Simulation summary

| Formula | Symmetry | Theory | Formation enthalpy [eV/atom] |
|---|---|---|---|
| Ru7Ir3 | P3m1, No. 156 | MACE-MPA-0 (machine-learned potential) | -0.02 |
| SrMgF4 | P4/mmm, No. 123 | PBEsol | -3.56 |